In<sub>8</sub>P<sub>6</sub>AsSb [Amm2], Sb<sub>In</sub> (q = 0) (next to 1 As, 2 P and 1 Sb), 32-atom supercell | HSE06 | computed largest energy gap near the Fermi level 0.272 eV | computed electronic gap between occupied and empty levels 0.000 eV
Al<sub>3</sub>PAs<sub>2</sub> [Pm], P<sub>Al</sub> (q = 0) (site 3 of 6), vs. pure elements, 48 atoms/cell | HSE06 | E<sub>form</sub> 3.3 eV
CuNiZn<sub>2</sub>Si [P2/m] | MACE-MPA-0 (machine-learned potential) | Debye temperature derived from elastic moduli 384.1 K
CoAgAl<sub>2</sub> [P-3m1] | EAM (force field) (remark: doubtful: it relaxed to a cell whose proportions differ from the given one's by over 8%) | atomic volume 15 A^3/atom
stannite Cu<sub>2</sub>CdGeTe<sub>4</sub>, Rh<sub>Cd</sub>, substituted fraction x = 1/4 | r2SCAN | substitution energy E<sub>sub</sub> 1.2 eV
SrIrSi [P4/nmm] | r2SCAN+SOC | D(E) averaged from about 0.2 eV below to about 0.2 eV above E<sub>F</sub> 0.457 states/eV per atom
MoFeIr<sub>6</sub> [P4/mmm] | MS1 (remark: not the ground state) | D(E) averaged from about 0.4 eV below to about 0.4 eV above E<sub>F</sub> 0.734 states/eV per atom | spin polarization near the Fermi level 15.15 % | max. atomic spin moment m<sub>s</sub> 3.221 μ_B
Ba<sub>2</sub>Cu<sub>2</sub>O<sub>3</sub> (100) [C2/m], d<sub>slab</sub> = 12.9 Å | rVV10 | CBM depth below vacuum 2.0 eV
Cd<sub>8</sub>SSe<sub>7</sub> [P3m1], v<sub>Cd</sub> (q = 0) (site 8 of 8), vs. pure elements, 48 atoms/cell | r2SCAN | E<sub>form</sub> 4.4 eV
CaRh<sub>2</sub>Ge<sub>2</sub> [P4/nmm], v<sub>Rh</sub> (q = 0) (5-fold site), 30-atom supercell | HISS | D(E) averaged from about 0.4 eV below to about 0.4 eV above E<sub>F</sub> 0.310 states/eV per atom
PtNiSb<sub>4</sub> [P2/m] | WC | D(E) averaged from about 0.2 eV below to about 0.2 eV above E<sub>F</sub> 0.371 states/eV per atom
Ta<sub>2</sub>VC<sub>2</sub> (11-20) [R-3m], d<sub>slab</sub> = 4.6 Å | PET-OMAD-S (machine-learned potential) | surface energy per unit area 3.4 J m-2